Computed values

r²SCAN run on Sr3P4 in Fdd2 finished: average electron effective mass = 0.75 m_e
GGA-PBEsol run on ordered ScGa0.5Al0.5O3 in R3, at a pressure of 5 GPa (remark: doubtful: the result may have an error that comes from the set-up or the analysis) finished: average electron effective mass = 2.98 m_e
GGA-PBEsol run on Li7NbO6 in R3, (0001) biaxial strain, ε = +1% (remark: doubtful) finished: average electron effective mass = 2.54 m_e
PBE+U run on Pb2SnTiO6 in Fm-3m finished: average electron effective mass = 0.31 m_e
GGA-PBEsol run on ordered Sn0.5Si0.5O2 in R-3m, at a pressure of 8 GPa finished: average electron effective mass = 0.59 m_e
GGA-PBEsol run on CaCdHg6S8 in P-42m, at a pressure of 2 GPa finished: average electron effective mass = 0.06 m_e
r²SCAN+D3(BJ)-ATM run on WMoS2Se2 in P-6m2, -0.75% uniaxial strain along [1-100] finished: average electron effective mass = 0.42 m_e
GGA-PBEsol run on 10H-ZnS in P63mc, +1.5% biaxial strain in the (0001) plane, other dimensions held finished: average electron effective mass = 0.16 m_e [measured: unstrained ZnS (phase not stated): electron mass = 0.28 m_e (300 K)]
LDA run on MgPbSSe in R3m finished: average electron effective mass = 0.27 m_e
GGA-PBEsol run on Lu4Ag2LiCuS8 in Cm, -2.25% biaxial (001) strain at constant perpendicular cell length (remark: doubtful) finished: average electron effective mass = 0.72 m_e
GGA-PBEsol run on KY2CuS4 in Cmcm, +0.5% biaxial strain in the (001) plane finished: average electron effective mass = 0.73 m_e
LDA run on SnSi3C4 in Amm2, -1.6% uniaxial strain along [100] finished: average electron effective mass = 0.29 m_e
GGA-PBE run on TaSbO5 in Pm finished: average electron effective mass = 0.50 m_e
r²SCAN run on ordered Hf0.5Zr0.25Ti0.25O2 in P-42m, (001) biaxial strain, ε = +1.2% (remark: doubtful) finished: average electron effective mass = 2.84 m_e
optB88-vdW run on Mg2ZnO3 in P-3m1 finished: average electron effective mass = 0.30 m_e
r²SCAN run on Ca2OF2 in Cmmm finished: average electron effective mass = 0.63 m_e